Computed values

At the HSE06 level, SmB3O6 [C2/c] shows an electronic dielectric constant of 3.05, a refractive index (RI) of 1.75, a birefringence of 0.090, a normal-incidence reflectance below the band gap of 0.074 and a clamped-ion polarisability of 9.58 Å³ per formula unit.
According to r²SCAN, BaSc₂(SeO₃)₄ [No. 2] has a main Raman peak position of 882 cm⁻¹, a % of total integrated Raman intensity in the dominant peak of 15, a Raman efficiency of the strongest peak of 120 ×10⁻⁹ per cm per sr, a differential Raman cross section per unit volume summed over all lines of 790 ×10⁻⁹ per cm per sr and a mean optical dielectric constant of 3.34.
At the HSE06 + spin-orbit coupling level, p-type conduction in BaYF₅ [No. 15] (remark: The holes are so heavy that they may hop rather than move in bands, which the calculation assumes) shows a Seebeck coefficient at 300 K and a carrier concentration of 1e+18 cm⁻³ of 695 uV/K, a Seebeck coefficient at 300 K and a carrier concentration of 1e+19 cm⁻³ of 497 uV/K, a Seebeck coefficient at 300 K and a carrier concentration of 1e+20 cm⁻³ of 304 uV/K and a Seebeck coefficient at 300 K and a carrier concentration of 1e+21 cm⁻³ of 144 uV/K.
According to r²SCAN+rVV10 and r²SCAN, Ca₃LaAs₃ [No. 198] has a hole Fröhlich coupling constant of 0.775, an E_bind of the hole polaron of 20 meV, an effective mass of the hole polaron of 0.47 m0 and an average longitudinal optical (LO) phonon energy of 26 meV.
At the r²SCAN + spin-orbit coupling level, n-type carriers in Li₂ZnSnS₄ [No. 7] shows a maximum power factor divided by relaxation time at 300 K of 8.5 ×10¹⁰ W/(m K² s), a maximum power factor divided by relaxation time at 600 K of 20 ×10¹⁰ W/(m K² s) and a maximum power factor divided by relaxation time at 900 K of 27 ×10¹⁰ W/(m K² s).
At the HSE06 + spin-orbit coupling level, p-type conduction in BaSnS₂ [No. 14] shows a Seebeck coefficient at 600 K and a carrier concentration of 1e+18 cm⁻³ of 584 uV/K, a Seebeck coefficient at 600 K and a carrier concentration of 1e+19 cm⁻³ of 388 uV/K, a Seebeck coefficient at 600 K and a carrier concentration of 1e+20 cm⁻³ of 209 uV/K and a Seebeck coefficient at 600 K and a carrier concentration of 1e+21 cm⁻³ of 80 uV/K.
At the r²SCAN level, HoNi2Si2 [I4/mmm] shows a bulk resistivity at room temperature of 17 μΩ-cm.
At the PBEsol + spin-orbit coupling level, MoPt2-type WPt₂ shows a bulk resistivity at room temperature of 16 μΩ-cm.